Simulation summary

LiCdPTe4 (space group I-4), -2.4% axial strain in the [110] direction / PBEsol / volume 32 Å³ per atom
Mg2Sn2GeO8 (space group C2) / r²SCAN+D3(BJ)-ATM (remark: doubtful: it includes the strain energy of another functional's geometry) / energy of formation -2.2 eV per atom
Al5As3Se3 (space group Pmm2) / HSE06 / computed band gap 2.1 eV
BaSnO2 (space group Pmmn) / SevenNet-0 (machine-learned potential) / energy of formation -2.0 eV per atom